DFT results

* a-GaZnO (Ga:Zn = 1:2), Zn atom (neighbours O at 1.96, 1.98, 2.00 and 2.21 Å; nearest metal Ga at 2.88 Å; 2.46 Å from the defect) at an O vacancy (charge +1; the missing O was bonded to 2 Ga and 1 Zn; nearest metals Ga at 1.7 Å, Zn at 1.9 Å, Zn at 2.5 Å, Ga at 3.2 Å and Zn at 3.6 Å): DFT-r2SCAN (remark: not checked against measurements; a learned potential made the glass; the isotropic part lacks core polarization; this form is never the stable one in HSE06) ⁶⁷Zn Fermi contact coupling constant 11.3 MHz, smallest-magnitude principal component of the zinc-67 hyperfine interaction 9.5 MHz, ⁶⁷Zn hyperfine principal value (intermediate in magnitude) 10.0 MHz, largest-magnitude principal component of the zinc-67 hyperfine interaction 14.2 MHz
* a-HfO2 slab with 6.7 surface OH per nm², reaction RuCp2 → Ru(C5H5)* + C5H5* (RuCp2 = bis(cyclopentadienyl)ruthenium), 1.19 nm² cell, gas at 10 Pa: transition-state theory on ωB97M-V//r²SCAN+rVV10 (remark: r2SCAN+rVV10 missed its lab check on sticking probabilities; a higher saddle may lie on the way; a lower path may exist; crowded by its periodic images; one patch of a glass that a learned potential made; the saddle covers only part of the step; the saddle may be that of another motion; with estimated vibrations) log k (base 10, k in s⁻¹) for the surface reaction from the adsorbed state at 250 °C -15.6
* Si [Fd-3m], in shear on (110) along [1-10], other stresses relaxed: RPBE (remark: the same calculation in r2SCAN missed its lab check) ideal shear strength (ISS) taken as the first peak in true stress 8.79 GPa
* the reaction CH3NH* → CH3N* + H* on Al/Co-terminated CoAl(110): harmonic transition-state theory on RPBE//rev-vdW-DF2 log10 of the rate constant of the forward reaction in s⁻¹ at 200 °C 8.9, log10 of the rate constant of the forward reaction in s⁻¹ at 300 °C 9.6, log10 of the rate constant of the forward reaction in s⁻¹ at 400 °C 10.2, log10 of the reverse rate constant in s⁻¹ at 300 °C, per site at unit coverages 2.4
* short-circuited Pt(110)/Hf0.5Zr0.5O2(001)/Pt(110) capacitor with a polar Pca2_1 film, 8 cation planes thick, ordered alloy, fcc Pt strained to fit the film, abrupt single-domain model, polarization counted from cubic fluorite, polarized from bottom to top, with one O moved from the film's outermost layer into the electrode at the bottom interface, one per 79 Å², neutral cell, planes counted from the interface that the polarization points away from: r²SCAN+rVV10 (remark: not checked against measurements; the electrode is strained by up to 5.7%; an electrode reconstructed; the defect is spread over several sites) layer-resolved density of states at EF for cation layer 7 0.0031 per eV per cation, layer-resolved density of states at EF for cation layer 8 0.040 per eV per cation
* bare tungsten(110), reaction BuPO3H2 → C4H10O3P* + H* (by C-H scission; BuPO3H2 = butylphosphonic acid), 1.13 nm² cell: rev-vdW-DF2//r²SCAN+rVV10 (remark: r2SCAN+rVV10 missed its lab check on barriers) activation energy from the adsorbed state 0.75 eV, TS energy relative to separated reactants -0.99 eV
* Co2HfSi2 [I4/mmm], r2SCAN structure: r²SCAN with spin–orbit coupling resistivity–mean free path product for transport along a, constant-λ approximation 17.2 ×10⁻¹⁶ Ω m², product of bulk resistivity and electron mean free path for current along c, with constant mean free path 8.58 ×10⁻¹⁶ Ω m², ρ×λ figure of merit (constant mean free path, from the isotropic average of the conductivity tensor) 12.9 ×10⁻¹⁶ Ω m²
* amorphous form of InGaZnO4, Ga atom (bonded to 4 O and 1 H; to 4 O without the defect; 1.68 Å from the defect) at an O vacancy holding two H (charge 0; as two H on metals; the missing O was bonded to 2 Ga and 1 Zn; nearest metals Ga at 1.9 Å, Zn at 2.1 Å, Ga at 2.5 Å, Ga at 3.1 Å and Zn at 3.4 Å): DFT-r2SCAN (remark: not checked against measurements; a learned potential made the glass; with the core hole its sign may differ) initial-state ΔBE(Ga 1s) vs. the Ga mean in the defect-free film -0.04 eV, Ga 1s binding energy shift without final-state effects, relative to the same atom in the absence of the defect -0.07 eV
* interstitial O2 molecule in a-InZnO with In:Zn = 2:1, at a site beside a void where it rests at charge 0 as a triplet O2 molecule, with O bonded to no metal, and O bonded to no metal: DFT-r2SCAN (remark: a learned potential made the glass; not checked against measurements, and a related check on crystals missed; one site in one model) (0/2-) level's depth below the conduction band minimum 0.31 eV, (0/1-) level's depth below the conduction band minimum 0.50 eV, (1-/2-) level's depth below the conduction band minimum 0.12 eV
* Ca single atom on defective free-standing 1H-WS2 monolayer with one missing W atom: HSE06+rVV10 on r²SCAN+rVV10 geometries (remark: the same calculation in r2SCAN+rVV10 missed its lab check) E_sheet + E_free atom − E_sheet+atom at the most stable site 6.59 eV, transition-state energy relative to the isolated atom, for passage through the sheet -4.64 eV, energy at the most stable site relative to an adatom on the pristine sheet -5.63 eV, energy relative to an adatom on the pristine sheet at the transition state for passing through -3.68 eV
* Si2N2O (disilicon dinitride oxide) [Cmc21], Zn-for-Si substitution (Zn_{Si}), net spin 1 μB at charge -1 and 0 μB at charge -2: DFT-HSE06 (remark: the carrier changes its orbital on the way; from an extrapolated curve; such barriers missed their lab check, and real ones can be far lower) classical hole capture barrier at charge -2 from the configuration coordinate diagram 0.42 eV
* Zn(Me-amd)(C2H5) adsorbed on Ir(111), Me-amd: N,N'-dimethylacetamidinate: detailed balance with unit sticking on r²SCAN+rVV10//rev-vdW-DF2 (remark: the same calculation in rev-vdW-DF2 missed its lab check on binding energies) lg(k_des/s⁻¹) at T = 200 °C -16.1, lg(k_des/s⁻¹) at T = 300 °C -9.5, lg(k_des/s⁻¹) at T = 400 °C -4.9
* •C≡Si3 defect near the SiO2/4H-SiC(1-100) interface, 0.2 Å into the 4H-SiC from interface 1, total charge 0, reaction: C• + H2 → C-H + H: HSE06 + transition-state theory with a kT/h prefactor (remark: one path at one site in one model; this method missed its lab check) log₁₀ of the forward reaction rate (s⁻¹) including zero-point energy at 125 °C 7.6, log₁₀ of the forward reaction rate (s⁻¹) including zero-point energy at 400 °C 10.0, log10 of the reverse-reaction rate per second with zero-point vibrational energy correction, 125 °C 7.4, log10 of the reverse-reaction rate per second with zero-point vibrational energy correction, 400 °C 9.9
* clean AlN(10-10), etch step CH3F(g) → CH3 (on 1 N) + F (on 1 Al) (CH3F breaking its C-F bond), 0.93 nm² cell: r²SCAN+rVV10 (remark: charges from the smooth valence density) net Bader charge on the Al atom involved in the reaction at the transition state 2.44 e, net Bader charge on the N atom involved in the reaction at the transition state -2.15 e, net Bader charge on the C atom involved in the reaction at the transition state 0.07 e, net Bader charge on the F atom involved in the reaction at the transition state -0.77 e
* bare copper(111), reaction Hf(NO3)4 → HfN4O12* (with its ring open), 0.88 nm² cell, gas at 10 Pa: transition-state theory on r²SCAN+rVV10 (remark: this method missed its lab check on sticking probabilities; an upper limit; no saddle was found) log10 of the reaction probability per surface collision at 250 °C 0.0
* Si-Si bond cleavage in SiHF2-SiH3 (a cluster model of silicon) by OH⁻ in aqueous solution, 3 further explicit waters, etchant at 1 mol/L, associative path: LC-ωPBE-D3(BJ)/SMD//B3LYP-D4 (remark: this method missed its lab check) effective activation Gibbs energy at 25 °C (maximum rise above the lowest preceding minimum, reactants included) 62.8 kJ mol⁻¹, per-bond log10 TST rate (rate in s⁻¹) for 1 M etchant at T = 25 °C 1.8
* cubic boron arsenide, N in an interstitial position (N_{i}), charge -1, no free-carrier scattering, 1e20 defects/cm³, 300 K, relaxation-time approximation: r²SCAN + T-matrix and Boltzmann transport (remark: this method missed its lab check on dopants that give free carriers; rough, as an atom is too loosely held to be harmonic) frequency below which phonons contribute 50% of κL 3.7 THz, phonon mean free path (MFP) at which cumulative κ reaches 50% of the total 280 nm
* a-SiO2 slab with 4.1 surface OH per nm², reaction O-H* + GeH4 → O-GeH3* + H2, 1.45 nm² cell: r²SCAN+rVV10 (remark: one patch of a glass that a learned potential made; the slab has a lower form) interatomic distance across the newly formed Ge–O bond in the relaxed product 1.81 Å
* w-AlN:(Be,O) with Be substituting 4.17% of cations and O substituting 4.17% of anions, stress-free, one quasi-random Al46Be2N46O2 cell, single domain: DFT-PBEsol (remark: not checked against measurements) C11 362 GPa, C12 129 GPa, C13 104 GPa, C33 349 GPa, C44 109 GPa
* amorphous indium gallium oxide (In:Ga = 1:2 in atomic ratio) with interstitial oxygen, at a site where it rests at charge 0 as a peroxide ion, with O bonded to Ga at 1.93 Å, In at 2.58 Å, and O bonded to In at 2.09 Å, In at 2.22 Å: HSE06 (relaxed in HSE06) (remark: a learned potential made the glass; not checked against measurements, and a related check on crystals missed; one site in one model) U_eff -0.96 eV
* CH3C(O)2CHC(CH2)O(ads) → CH3C(O)2CHC(CH)O(ads) + H(ads) on the Ru(10-11) surface: harmonic transition-state theory on rev-vdW-DF2 (remark: this method missed its lab check on barriers) log10 of the rate constant of the forward reaction in s⁻¹ at 200 °C 5.9, log10 of the rate constant of the forward reaction in s⁻¹ at 300 °C 7.2, log10 of the rate constant of the forward reaction in s⁻¹ at 400 °C 8.1, log10 of the reverse rate constant in s⁻¹ at 300 °C, per site at unit coverages 6.4
* pre-reactive complex for the oxidative addition reaction RuCl2(CO)2 + Si2H6 → Ru(SiH3)2Cl2(CO)2 in the gas phase, singlet: PBE0-D3(BJ)//ωB97X-D3(BJ) (remark: not checked against measurements) ΔH(298 K) relative to separated reactants -76.6 kJ mol⁻¹
* the Si adatom on Si/Ti-terminated Mn5Si3-type Ti5Si3(10-10), ideal cut, lowest-energy termination: DFT-PBEsol (remark: the same calculation in r2SCAN missed its lab check on pure metals' adatoms; a lower path may exist; a lower form of the defect may exist) migration barrier across [001] 0.93 eV, activation energy Q for diffusion transverse to [001], formation plus migration, at exact stoichiometry and 300 °C 2.96 eV
* T-phase (P4mm) PbTiO3 (001) layer between two grounded Pt (001) contacts, 17 cation planes thick, ending in TiO2, fcc Pt strained to fit the film, abrupt single-domain model, with Sn in place of all the outermost cations at its top interface, polarized away from the top interface, at the interface that the polarization points toward: r²SCAN+rVV10 (remark: not checked against measurements) height of the first electrode layer above the film's outermost cations 2.07 Å, corrugation of the electrode plane nearest the film 0.00 Å, Bader charge per unit area of the electrode half nearer the interface -2.13 e/nm², ⟨q_Bader⟩ of the film's outermost O atoms -1.19 e, max. height of film O above the film's terminating cation layer -0.42 Å
* Mo(110)-(2×1)-O (θ = 1/2, 3-fold hollow sites), surface O atom (bonded to 3 Mo, and to Si of the adsorbate; 0.3 Å above the adsorbate-free surface's top heavy atom) beside reacted SiH2Cl2 (split into ClH2Si (on O) and Cl (on Mo)), coverage 0.89 per nm²: r²SCAN+rVV10 (remark: other products may be lower) shortest O–Mo bond length 2.14 Å, longest O–Mo bond 2.25 Å, oxygen–silicon bond distance to the adsorbate 1.66 Å
* bond-breaking step that turns adsorbed AlClF2 into adsorbed AlClF plus fluorine adatom on Al/Rh-terminated RhAl(110): r²SCAN+rVV10//rev-vdW-DF2 (remark: the same calculation in rev-vdW-DF2 missed its lab check) Ea from the adsorbed reactant 0.71 eV, transition-state energy relative to the gas-phase reactant -1.58 eV
* gas-phase ion-pair formation e⁻ + Se(SiMe3)F → Se(SiMe3)⁺ + F⁻ + e⁻: B2GP-PLYP-D3(BJ)//ωB97X-D3(BJ) (remark: not checked against measurements) minimum energy thermochemically required for the reaction at 0 K 8.29 eV
* pristine (010) facet of Pnma NiSi (smallest lattice constant b), surface Ni atom (bonded to 4 Si, and to Mg of the adsorbate; level with the adsorbate-free surface's top heavy atom) beside reacted MgCp2 (split into C5H5Mg (on Ni) and C5H5 (on Ni and Si)), coverage 0.89 per nm²: PBEsol ΔSCF on r²SCAN+rVV10 geometries (remark: its lab check passed, but had no case like this; the thin slab distorts; the surface is metastable, as it has a lower form; its calibration, in a metal, may not carry over; other products may be lower) Fermi-referenced Ni 2p3/2 XPS binding energy calibrated to a single measured peak 853.04 eV
* substoichiometric polar Pca2_1 Hf0.75Zr0.25O2 with uncompensated oxygen vacancies occupying 3.12% of the O sublattice, stress-free, one quasi-random Hf24Zr8O62 cell, uniform polarization reversal through the tetragonal structure: DFT-r2SCAN (remark: not checked against measurements) ΔEsw (switching barrier) 68.2 meV per formula unit, energy of the switched state relative to the initial state, with the dopant sites unchanged 1.2 meV per formula unit, c-axis spontaneous polarization, half the polarization change on switching 53.0 μC/cm²
* short-circuited Pd(111)/Hf0.5Zr0.5O2(001)/Pd(111) capacitor with a polar Pca2_1 film, 8 cation planes thick, ordered alloy, fcc Pd strained to fit the film, abrupt single-domain model, polarization counted from cubic fluorite, planes counted from the interface that the polarization points away from: r²SCAN+rVV10 (remark: not checked against measurements; the electrode is strained by up to 5.4%) average cation Bader charge in cation layer 1 2.59 e, average cation Bader charge in cation layer 2 2.67 e, average cation Bader charge in cation layer 3 2.67 e, average cation Bader charge in cation layer 4 2.67 e, average cation Bader charge in cation layer 5 2.67 e, average cation Bader charge in cation layer 6 2.67 e
* amorphous multicomponent oxide with In, Ga and Zn cations in a mole ratio of 5:1:3, O atom (of a hydroxyl; neighbours In at 2.21 Å (which has 6 O), In at 2.25 Å (5 O), In at 2.37 Å (6 O); H at 1.000 Å; 1.0 Å from the defect) at interstitial H (charge +1; as a hydroxyl; nearest metals Zn at 2.3 Å, In at 2.6 Å, In at 2.7 Å, In at 2.8 Å and In at 2.9 Å): DFT-r2SCAN (remark: not checked against measurements; a learned potential made the glass; without the cell's charged background, about 0.2 eV higher per unit of positive charge; with the core hole its sign may differ) initial-state ΔBE(O 1s) vs. the O mean in the defect-free film 0.41 eV, O 1s binding energy shift without final-state effects, relative to the same atom in the absence of the defect 0.60 eV
* dissociative attachment process e + AuCl3 → Cl + AuCl2⁻ in the gas phase: ωB97M-V//ωB97X-D3(BJ) (remark: not checked against measurements) minimum energy thermochemically required for the reaction at 0 K -3.25 eV